Computed values

We ran SevenNet-0 (machine-learned potential) on a neutral Nb-on-Ta antisite (site 5 of 5) in Ta5NbN6 in Pm (24-atom cell, from the pure elements) and found that its energy of formation is 0.18 eV.